Computed values

Q: What does rev-vdW-DF2 give for the BaMgAl$_2$Si (100) surface (space group Imm2) (9.0 Å thick)?
A: The density of states within about 0.2 eV of the Fermi level is 0.311 states/eV per atom.

Q: What does r2SCAN meta-GGA give for Cd$_2$Zn$_3$S$_5$ (space group Cm)?
A: The lattice constant a is 13.12 Å, the lattice constant b is 3.922 Å and the lattice constant c is 9.675 Å.

Task: estimate the HSE06 hybrid DFT result for the Cd$_3$STe$_2$ (11$\bar{2}$0) surface (space group P3m1) (11.1 Å thick).
Answer: electron affinity 3.9 eV

Q: What does GAM give for the (100) surface of LaPd5Ag2 (space group I4/mmm) (10.4 Å film) (remark: doubtful)?
A: The density of states within about 0.2 eV of the Fermi level is 0.266 states/eV per atom.

Q: What does HSE06 hybrid DFT give for Pb4Cd3SeTe6 (space group C2/m)?
A: The calculated widest gap near the Fermi level is 0.552 eV and the calculated gap between filled and empty levels is 0.552 eV.

Task: estimate the r2SCAN meta-GGA result for the YNi$_4$Sb$_2$ (100) surface (space group P4$_2$/mnm) (7.4 Å thick).
Answer: work function 4.6 eV

Q: What does PBEsol+D3(BJ) give for Ag substituting for K in KCuBi2S4 (space group P21) (1 in 4) (remark: doubtful: it includes the strain energy of another functional's geometry)?
A: The substitution energy is 3.6 eV.

Q: What does WC give for the In$_3$Al$_2$N$_2$P$_3$ (010) surface (space group Imm2) (7.7 Å thick) (remark: doubtful: it includes the strain energy of another functional's geometry)?
A: The surface energy is 1.0 J/m2.